DFT results

Crystal	Space group	System	Theory	Remark	Result
polar Pca2₁ phase of Hf0.5Zr0.5O2 with 9.38 cat.% Y and 9.38 cat.% V	-	stress-free boundary conditions, one quasirandom Hf13Zr13Y3V3O64 simulation cell, whole-cell polarization switching that swaps polar and spacer layers	r2SCAN+rVV10	not checked against measurements; the polar phase is strongly distorted	ferroelectric switching barrier 29.4 meV per formula unit; E_reversed − E_initial (dopants fixed in place) 11.9 meV per formula unit; Ps = ΔP/2 along the c axis 38.5 μC cm⁻²
gas-phase formation of AlH2(CH3) and CH4 from AlH(CH3)2 and H2 by protonolysis	-	-	ωB97X-D3(BJ)	-	length of the first reactant's aluminum–carbon bond undergoing reaction 1.95 Å; Al-C Mayer BO (reacting bond, reactant 1) 1.06; Hirshfeld atomic charge on aluminum in reactant 1 0.55 e; length of the reacting H–H bond in the second reactant 0.76 Å; Mayer bond order (MBO) of the second reactant's reacting H–H bond 1.00
the first intermediate in the aqueous cleavage of the Si-O bond of SiF3-OSi(OH)3 (a cluster model of SiO2) by acid hydrolysis with H3O⁺	-	1 further explicit water, etchant at 1 mol/L, associative path; at this point: adduct	ωB97M-V/SMD//B3LYP-D4	-	Wiberg bond index (WBI) for the Si-O bond to the departing group 0.72; IAO partial charge of the central Si 2.07 e; q_IAO(leaving O) -1.03 e
monoclinic HfO2	P21/c	C on O's site next to Si on Hf's site, charge -1, spin 1/2, on the O site with 4 Hf at a mean 2.20 Å, about C1 symmetry, nucleus: C with 1 Si at 1.85 Å and 3 Hf at 2.33 to 2.51 Å, part of the defect and with the most spin	DFT-HSE06	this charge is never the stable one	smallest-magnitude principal value of the ¹³C hyperfine tensor -11.2 MHz; principal ¹³C hyperfine coupling constant of intermediate magnitude -13.3 MHz; ¹³C hyperfine principal value Azz (largest in magnitude) 167 MHz; core contribution to A_iso(¹³C) -68.9 MHz